Calculated properties

monoclinic HfO$_2$, W$_{\mathrm{Hf}}$-V$_{\mathrm{O}}$, charge 0, spin 1, on the O site with 4 Hf at a mean 2.20 Å, about C1 symmetry, nucleus: Hf with 7 O at 2.04 to 2.25 Å, 3.4 Å from the atom with the most spin / HSE06 (remark: hardly checked against measurements for such a metal; the isotropic part lacks core polarization) / isotropic ¹⁷⁷Hf hyperfine coupling a: 11.5 MHz / axial ¹⁷⁷Hf hyperfine coupling b (A∥ = a + 2b): 0.32 MHz